formula	case	method	remark	Mg 3s share of the extra electron's orbital in the relaxed anion [%]	share of the extra electron's orbital in the relaxed anion that lies outside the free atoms' occupied shells [%]	root-mean-square radius of the extra electron's orbital in the relaxed anion [Å]
gaseous MgCp(NHtBu)	name: (tert-butylamido)(cyclopentadienyl)magnesium	ωB97M-V//ωB97X-D3(BJ)	the ion is at best metastable	52	38	3.1